crystal  space group  theory  remark  surface formation energy [J m⁻²]
(30-2) PtCo2Ge4As2 surface  P21/c, No. 14  r2SCAN  -  1.10
(213) perovskite-type TiAgO2F surface  -  r2SCAN  perhaps lowered by a distortion  0.57